Calculations on In₂TeSe (space group R3m) with MACE-MPA-0+D3(BJ) (machine-learned potential) yield a bulk modulus K of 21 GPa. With DFT (PBE), we obtain for a neutral O vacancy defect (VO) (site 3 of 3) in WIr₃O₈ (space group Cmmm) (supercell size: 24 atoms) a mean outward relaxation of the nearest neighbours around the defect of -0.103 Å and a largest atomic shift in the host crystal of 0.128 Å. With PET-OMAD-S (machine-learned potential), we obtain for Zn₂SeTe (space group P3m1) a bulk modulus K of 55 GPa. With DFT (PBE), we obtain for a neutral Se vacancy defect (VSe) (site 3 of 8) in Hf₄TiS₂Se₈ (space group P3m1) (vs. pure elements, 45 atoms/cell) (remark: doubtful: it includes the strain energy of another functional's geometry) an E_f of 3.55 eV.